First-principles data

formula	symmetry	functional	net magnetic moment (non-collinear calculation) [μB per formula unit]
MoMn3N4	P-43m, cubic	r2SCAN, by a search for non-collinear orders	0.00
Tc8Mn3Cu3Ca2O24	Pmmm, orthorhombic	r2SCAN+U, by a search for non-collinear orders	1.18
Fe4GeO8	P-6m2	r2SCAN+U, by a search for non-collinear orders	0.00
Os4Cr3ScHg6Ba2O24	R-3, rhombohedral	r2SCAN+rVV10, by a search for non-collinear orders	3.68
MnSc2O4(OH)	P1	r2SCAN+rVV10, by a search for non-collinear orders	0.00
KBa2SrCrTiRu2O12	R3m	r2SCAN, by a search for non-collinear orders	0.00
MnIrGa	I-4m2	r2SCAN, by a search for non-collinear orders	0.00
BaW2O6	C2/m	r2SCAN+U, by a search for non-collinear orders	2.00
CuBaO2	P6/mmm, hexagonal	r2SCAN+U, by a search for non-collinear orders	0.00
FeMnF6	P-3, trigonal	r2SCAN+U, by a search for non-collinear orders	3.46
hexagonal tungsten bronze FeF3	-	r2SCAN+U, by a search for non-collinear orders	0.00
In2FeMnO6	P31m, trigonal	r2SCAN+U, by a search for non-collinear orders	0.00
W2OsFeNa4O12	P-1, triclinic	r2SCAN+U, by a search for non-collinear orders	0.00
FeKO2	Pna2_1, orthorhombic	r2SCAN+U, by a search for non-collinear orders	0.00
hexagonal InFeO3	-	r2SCAN+U, by a search for non-collinear orders	0.00
Tc3AlCu3YO12	R-3, rhombohedral	r2SCAN+U, by a search for non-collinear orders	2.48
Fe2Mg2Se5	P-3m1, trigonal	r2SCAN+rVV10, by a search for non-collinear orders	0.00
ZrAlFe3MgO9	P3c1, trigonal	r2SCAN, by a search for non-collinear orders	0.00
Mn3Li2GeO6	P31m, trigonal	r2SCAN+U, by a search for non-collinear orders	0.00
Tc4Cu3CaO12	Im-3, cubic	r2SCAN+U+rVV10, by a search for non-collinear orders	1.64
Fe2O3	Cmc2_1, orthorhombic	r2SCAN+U, by a search for non-collinear orders	0.00
Os2Sc2SrBa3O12	Pn-3m, cubic	r2SCAN, by a search for non-collinear orders	0.00
AlFe3Mn8Li4O16	P-4m2, tetragonal	r2SCAN+U, by a search for non-collinear orders	6.93
TcMo2O8	C2/m, monoclinic	r2SCAN+U, by a search for non-collinear orders	0.00